DFT results

| compound | system | method | remark | log10(net TOF / s⁻¹) at 150 °C, without competing reactions | log10(net TOF / s⁻¹) at 250 °C, without competing reactions | log10(net TOF / s⁻¹) at 350 °C, without competing reactions |
|---|---|---|---|---|---|---|
| amorphous SiO2 surface with an OH density of 4.1 nm⁻² | reaction O-[C4H12NSi]* + Ru(acac)3 → O-Ru(acac)2* + [C4H12NSi]acac (Ru(acac)3 = tris(acetylacetonato)ruthenium) at a full inhibitor layer of bis(dimethylamino)dimethylsilane (bound by SiMe2(NMe2)2 + H* → SiC4H12N* + C2H7N; 2.1 per nm²), 1.45 nm² slab cell, gas phase at 10 Pa | transition-state theory on optB88-vdW//r2SCAN+rVV10 | not checked against measurements; a higher saddle may lie on the way; crowded by its periodic images; one patch of a glass that a learned potential made; the slab has a lower form; with estimated vibrations | -36.0 | -30.1 | -26.0 |
| Ru (0001), bare | reaction HfCp(NMe2)3 → Hf(C5H5)(NMe2)2* + NMe2* (HfCp(NMe2)3 = (cyclopentadienyl)tris(dimethylamido)hafnium) at a full inhibitor layer of 3-hexyne (bound by hexyne → C6H9* + ½ H2; 3.2 per nm²), 1.57 nm² slab cell, gas phase at 10 Pa | transition-state theory on r2SCAN+rVV10 | not checked against measurements; from a constrained structure, not a true saddle; the final products' energy is unknown; the inhibitors move aside, over an unknown barrier; with estimated vibrations | -38.8 | -32.7 | -28.5 |